Within r2SCAN, K₂TeSe₂ (#44) is found to have an E_f of -1.0 eV atom⁻¹.

BaSr2NiO4 (Immm) was studied in r2SCAN+U+rVV10, where its V/N equals 16 Å³/atom.

BiO(IO₃) (bismuth oxyiodate) (#29) was studied in r2SCAN+D4, where its static k value equals 29.

Within r2SCAN, Hg₂SnS₄ (#82) is found to have a V/N of 26 Å³/atom.

Within PBEsol, ScGa₂Al₃ (#123) is found to have a V/N of 17 Å³/atom.

Within r2SCAN, static, by perturbation theory, CaB6N6Cl2 (P3) is found to have a static Kurtz–Perry effective NLO coefficient dKP of 5.26 pm/V and a maximum static SHG coefficient for parallel polarizations of 7.62 pm/V.

Within r2SCAN+rVV10, PbI₂ (lead iodide) (#14) is found to have a theoretical density of 6.42 g/cm3, an energy relative to competing phases of 25 meV atom⁻¹ and an atomisation energy per atom of 2.71 eV atom⁻¹. Experiment gives PbI2 (P-3m1) a cohesive energy of 2.02 eV per atom (heats of formation). Experiment gives PbI2 (hexagonal, layered, P-3m1) a density of 6.2 g/cm³.

Within r2SCAN+rVV10, Li₃Ag₂B₂ (#166) is found to have a magnetic moment of 0.0 Bohr magnetons per atom.

Within Boltzmann equation in PET-OMAD (on a structure that the potential relaxed and DFT didn't), orthorhombic CaCl2 (Pnnm) (temperature: 300) is found to have a Λ at κ_cum/κL = 0.5 (MLP-based phonon BTE, 300 K) of 2.7 nm.

Rb₂GaBiH₂ (#44) was studied in r2SCAN+rVV10, where its magnetic moment equals 0.0 Bohr magnetons per atom.

Within r2SCAN+rVV10, Ra2NiCl6 (Fm-3m) is found to have a V/N of 25 Å³/atom.

Pb₃TeSe₂ (#164) was studied in r2SCAN+rVV10 (remark: without LO-TO splitting), where its highest-frequency Γ mode without LO–TO splitting equals 146 cm^-1.

CuAlGe2As4 (I-4) was studied in r2SCAN, where its magnetic moment equals 0.0 Bohr magnetons per atom.

Within PBEsol with the coupling to phonons, OsHg₃ (#221) is found to have a linear specific heat coefficient of 2.92 mJ/(mol K²).

Within r2SCAN, from the optical spectrum, Pd₂BiSb (#187) is found to have a ħω_p (Drude) of 6.92 eV.

Sn₂P₂S₆ (tin thiohypodiphosphate) (#148) was studied in HSE06, where its theoretical smallest valence-to-conduction band separation at the same k-point equals 2.38 eV.

Within r2SCAN, LuNiC2 (Amm2) is found to have a theoretical density of 9.37 g/cm3, an energy relative to competing phases of -43 meV atom⁻¹, an atomisation energy per atom of 6.47 eV atom⁻¹ and a total DOS at the Fermi energy of 0.22 per eV per atom.

Within r2SCAN+rVV10 with independent particles and HSE06's gap, Cs₂SBr₄ (#123) is found to have a high-frequency dielectric constant ε∞ in the independent-particle approximation of 3.77, an Abbe number of 10.7, a spread in the absorption edge across light polarizations of 2.49 eV, a theoretical maximum solar cell efficiency for a film 500 nm thick of 0.4 % and a linear absorption coefficient at a wavelength of 589 nm of 0.00 per μm.

Within r2SCAN, ordered Sr₃Mg₀.₅Cd₀.₅ (#123) is found to have a theoretical density of 3.02 g/cm3, an energy relative to competing phases of 20 meV atom⁻¹, an atomisation energy per atom of 1.79 eV atom⁻¹ and a total DOS at the Fermi energy of 0.96 per eV per atom.

Within PBEsol, K2LuZn3Ge3 (P3m1) is found to have an E_f of -0.2 eV atom⁻¹.

Within r2SCAN+rVV10, RbSrSb (P4/nmm) is found to have a theoretical density of 3.63 g/cm3, an energy relative to competing phases of 29 meV atom⁻¹ and an atomisation energy per atom of 2.81 eV atom⁻¹.

Na₃AlF₆ (sodium hexafluoroaluminate) (#162) (non-spin-polarized) was studied in r2SCAN+rVV10, where its E_f equals -3.4 eV atom⁻¹. Measurements on Na3AlF6 (monoclinic, P21/c) find a formation enthalpy of -3317 kJ/mol (298.15 K).

Within r2SCAN, Mg₃NiPt₂Sn₃ (#44) is found to have a magnetic moment of 0.0 Bohr magnetons per atom.

Within r2SCAN, LuRhPdGe₂ (#119) is found to have a V/N of 17 Å³/atom.